Calculated properties

When a-In-Ga-Zn-O (In:Ga:Zn = 3:1:1) containing an O_i defect (site hosting a peroxo group at defect charge 0, one O neighboring Zn at 1.99 Å and In at 2.18 Å, its partner three In at 2.15, 2.24 and 2.64 Å, Fermi level at the bottom of the conduction band, with respect to 1/2 O2) is calculated with HSE06 (relaxed in HSE06) (remark: a learned potential made the glass; not checked against measurements, and a related check on crystals missed; one site in one model; includes a lasting rearrangement of the glass), the charged-state formation energy (q = -2) is -0.40 eV.

When the breaking of the Ga-O bond in [Ga(OH)3-OSi(OH)3]⁻ (a model cluster for gallium silicate) by H3PO4 in aqueous solution (microsolvated by 3 extra waters, 1 mol/L etchant, metal binds the entering ligand first) is calculated with ωB97M-V/C-PCM//B3LYP-D4 (remark: this method missed its lab check; includes the metal's uptake of water; the metal may hold too few waters; forms with a further bridge, which can be much lower, were left out), the Gibbs free energy of the first intermediate (bond intact, new non-water ligand on the metal) relative to the separated reactants at 25 °C is -58.3 kJ/mol and the relative Gibbs energy of the post-reaction complex (25 °C, separated reactants as zero) is -38.3 kJ/mol.